Simulation summary

## reaction H2* → 2 H* on Mo(110) precovered with 2.3 PhEt per nm², 1.75 nm² cell, PhEt: ethylbenzene
harmonic transition-state theory on RPBE//rev-vdW-DF2 results
log10 of the reverse reaction rate per site in s⁻¹ at unit coverages and 300 °C: 6.5
log10 γ (reaction probability per gas-phase collision with the surface, no blocking by the layer, 300 °C): -0.3

## dissociation of adsorbed AlF₂I into adsorbed AlFI and F on the Al/Ir-terminated IrAl(110) surface
harmonic transition-state theory on RPBE//rev-vdW-DF2 results
log10 of the reverse reaction rate per site in s⁻¹ at unit coverages and 300 °C: 10.7
log10 of the reaction probability per incident gas molecule at 300 °C: 0.0

## reaction Ti(N(CH3)2)2* → Ti(CH3NCH2)(N(CH3)2)* + H* on Al-terminated γ-TiAl(110)
harmonic transition-state theory on r2SCAN+rVV10//rev-vdW-DF2 results
remark: the same calculation in rev-vdW-DF2 missed its lab check on barriers; the barrier may be too low, as DFT didn't follow the whole path; the slab's lower magnetic state isn't used
log10 of the reverse reaction rate per site in s⁻¹ at unit coverages and 300 °C: 5.5

## the reaction Br2* → 2 Br* on Mo/Si-terminated tetragonal MoSi2(110)
harmonic transition-state theory on r2SCAN+rVV10//rev-vdW-DF2 results
remark: the same calculation in rev-vdW-DF2 missed its lab check on barriers; no saddle, as the path falls straight to the products; a reactant or product has no intact minimum
log10 of the reverse reaction rate per site in s⁻¹ at unit coverages and 300 °C: 4.6

## RhH(PF₃)₂* dissociation into RhH(PF₃)* and PF₃* on Rh(111)
harmonic transition-state theory on rev-vdW-DF2 results
remark: this method missed its lab check on barriers; a ligand is bound by another atom than usual
log10 of the reverse reaction rate per site in s⁻¹ at unit coverages and 300 °C: 10.7

## reaction Cu(dmap)2* → Cu(CH3N(CH3)CH2CH(CH2)O)(dmap)* + H* on Al-terminated θ-CuAl2(001), dmap: 1-dimethylamino-2-propoxide
harmonic transition-state theory on RPBE//rev-vdW-DF2 results
remark: a bond is so stretched that an adsorbate may be little more than its pieces
log10 of the reverse reaction rate per site in s⁻¹ at unit coverages and 300 °C: 4.6

## the reaction SiHCl3* → SiCl3* + H* on Co/Si-terminated CoSi2(110)
harmonic transition-state theory on RPBE//rev-vdW-DF2 results
remark: it probably has a faster way to split; no saddle was found on the path
log10 of the reverse reaction rate per site in s⁻¹ at unit coverages and 300 °C: 8.3
log10 of the reaction probability per incident gas molecule at 300 °C: -5.5

## the reaction TaBr* + H* → Ta* + HBr* on Al-terminated Al3Ta(110)
harmonic transition-state theory on RPBE//rev-vdW-DF2 results
log10 of the reverse reaction rate per site in s⁻¹ at unit coverages and 300 °C: 12.6

## reaction cyclo[CH(SiI)CHCHCHCH]* → (Cp)* + SiI* on Sc/Si-terminated ScSi(010) (axes c < a < b)
harmonic transition-state theory on rev-vdW-DF2 results
remark: this method missed its lab check on barriers; the program warned about an electronic state; the path may rise further; a lower path, on which other bonds change too, may exist; the barrier may be far too high, as the path may not begin at the reactant's lowest pose; only an estimate, as no saddle converged
log10 of the reverse reaction rate per site in s⁻¹ at unit coverages and 300 °C: -12.1

## Ru(PF₃)₅(ads) → Ru(PF₃)₄(ads) + PF₃(ads) on N-covered Ru(0001), initial N coverage 3.8 atoms nm⁻², 1.59 nm² surface supercell
harmonic transition-state theory on optB88-vdW//rev-vdW-DF2 results
remark: the same calculation in rev-vdW-DF2 missed its lab check on clean surfaces' barriers; an adsorbed state may be short-lived; the barrier may be too high, as the path starts above the reactants' lowest state; further bonds break past the saddle
log10 of the reverse reaction rate per site in s⁻¹ at unit coverages and 300 °C: -12.1

## bond cleavage in MoO₂(NH₂)Cl* yielding MoO₂(NH)Cl* and H* on the Mo/N-terminated (001) facet of β-phase Mo₂N
harmonic transition-state theory on r2SCAN+rVV10//rev-vdW-DF2 results
remark: the same calculation in rev-vdW-DF2 missed its lab check on barriers; the program warned about an electronic state
log10 of the reverse reaction rate per site in s⁻¹ at unit coverages and 300 °C: 2.6

## SiCl₂N(C(CH₃)(NCH₃))(CH₃)* + Cl* formation from SiCl₃N(C(CH₃)(NCH₃))(CH₃)* on (111)-oriented, Ni/Si-terminated NiSi
harmonic transition-state theory on rev-vdW-DF2 results
remark: this method missed its lab check on barriers
log10 of the reverse reaction rate per site in s⁻¹ at unit coverages and 300 °C: -9.3
log10 of the reaction probability per incident gas molecule at 300 °C: -3.5

## reaction TiCl4* + Si* → TiCl3* + SiCl* on Si-terminated C49-TiSi2(021) (axes a < c < b)
harmonic transition-state theory on rev-vdW-DF2 results
remark: this method missed its lab check on barriers; the surface itself rearranges; the barrier may be too low, as DFT didn't follow the whole path; DFT didn't follow the whole path
log10 of the reverse reaction rate per site in s⁻¹ at unit coverages and 300 °C: 0.2

## dissociation of adsorbed CH₂CHCC into adsorbed CHCHCC and an adsorbed H atom on Si-terminated PtSi(011) (axes b < a < c)
harmonic transition-state theory on optB88-vdW//rev-vdW-DF2 results
remark: the same calculation in rev-vdW-DF2 missed its lab check on barriers
log10 of the reverse reaction rate per site in s⁻¹ at unit coverages and 300 °C: 0.7

## the reaction SiCl3CH3* → SiCl2CH3* + Cl* on Co/Si-terminated CoSi(100)
harmonic transition-state theory on rev-vdW-DF2 results
remark: this method missed its lab check on barriers; DFT didn't follow the whole path
log10 of the reverse reaction rate per site in s⁻¹ at unit coverages and 300 °C: 1.4
log10 of the reaction probability per incident gas molecule at 300 °C: -1.1

## splitting of RuH₂(PF₃)₂* into RuH₂(PF₃)* and PF₃* on the RuAl(100) surface with aluminum as the outermost layer
harmonic transition-state theory on RPBE//rev-vdW-DF2 results
remark: an adsorbate has partly split
log10 of the reverse reaction rate per site in s⁻¹ at unit coverages and 300 °C: 0.9